## W2MoS3Se3 [Cm], (001) in-plane biaxial strain of -1.6%
PBE+D3(BJ) results
V/N: 18.1 Å^3/atom

## VO2, nanosheet
r2SCAN meta-GGA results
remark: doubtful
magnetic moment per atom: 0.33 Bohr magnetons per atom

## Zr2PtNiSn2 [R3m], uniaxial strain ∥ [1-100]: +3%, transverse dimensions constant
GW (G0W0 from PBE) results
computed E_g (direct): 1.223 eV

## Ga4SbP3 [P-43m]
HSE06 hybrid DFT results
computed bandgap energy: 1.11 eV